DFT results

Within PBEsol, BiCs₂SbTe₄ (C2/m, no. 12) is found to have an effective mass of electrons of 0.14 m₀.

σ-AlTa₂ (P4₂/mnm, no. 136) (+1% uniaxial strain along [110]) was studied in PBEsol, where its DOS within ~0.4 eV of EF equals 0.632 states/eV per atom, its strain-induced change in total energy equals 1.347 meV per atom and its σ_uniaxial (tensile > 0) equals 2.614 GPa.

Within LAK, PdPtSn₈ (C222, no. 21) (+3% uniaxial strain along [100]) (remark: doubtful) is found to have a DOS within ~0.2 eV of EF of 0.327 states/eV per atom and a strain-induced change in total energy of 6.708 meV per atom.

LaLuRb₂S₄ (C2/m, no. 12) was studied in MACE-MPA-0 (machine-learned potential) (remark: without LO-TO splitting), where its highest Γ-point phonon frequency equals 254 cm-1.

Within PBE+D3(BJ), InGaTe2 (P63mc) is found to have a volume of 33 Å³/atom.

S₆SeSn₂TaTeV (P3m1, no. 156) (+2.4% biaxial strain in the (0001) plane) was studied in LDA, where its magnetic moment per atom equals 0.1 μB/atom.

Within HSE03, BiGa₂N₃ (P3m1, no. 156) is found to have a computed lowest direct bandgap of 0.316 eV.

Within TASK, AlAs₆Ga₅ (P3m1, no. 156) is found to have a computed bandgap of 1.7 eV.